Computed values

| Compound | System | Theory | Remark | Ground-state Bader charge of Hf [e] | Bader charge on core-ionised Hf, counting the hole's positive charge [e] |
|---|---|---|---|---|---|
| amorphous HfO2 surface with F at an areal density of 6.7 atoms/nm² | surface Hf atom (bonded to 5 O and F, and to N of the adsorbate; 3.4 Å below the adsorbate-free surface's top heavy atom) beside intact adsorbed SiMe2(NMe2)2, areal coverage of 0.84 per square nanometer | r2SCAN on r2SCAN+rVV10 geometries | one small patch, and a learned potential made the glass; the surface is metastable, as it has a lower form | 2.64 | 2.77 |